Calculated properties

With a mean-field microkinetic model on r²SCAN+rVV10//rev-vdW-DF2 (worse than guessing on published processes), we obtain for thermal ALD of NiSi on Ni/Si-terminated NiSi(010) (axes b < a < c) from Ni(acac)2, then SiH4 (doses: 10 Pa for 2 s then 100 Pa for 10 s, with 5 s purges, acac: acetylacetonate) (remark: this model missed its lab check; the precursor already loosens a ligand as it lands; the model has no sink for the precursor's carbon, so any that stays limits growth; saturation is unsure, as dense layers rebuild the surface; no growth of NiSi, with solid SiC favoured; that may be false, as this functional puts deposition too far uphill) a net GPC (Ni, 300 °C) of 0.00 atoms/nm² and a net GPC (Si, 300 °C) of 0.00 atoms/nm².
With a mean-field microkinetic model on optB88-vdW//rev-vdW-DF2 (worse than guessing on published processes), we obtain for thermal ALD of Ni on Ni(111) using Ni(acac)2 and NH3 (doses: 10 Pa for 2 s then 100 Pa for 10 s, with 5 s purges, acac: acetylacetonate) (remark: this model missed its lab check; the model has no sink for the precursor's carbon, so any that stays limits growth; saturation is unsure, as dense layers rebuild the surface; self-limited growth) a net GPC (Ni, 400 °C) of 2.3 atoms/nm².